Calculated properties

r2SCAN predicts that F on the O site in ferroelectric lithium metatantalate has a r_min(F–Li), charge state q = +1 of 2.07 angstrom, a F off-site displacement, q = +1 of 0.08 angstrom, a r_min(F–Li), charge state q = 0 of 2.02 angstrom and a F off-site displacement, q = 0 of 0.09 angstrom.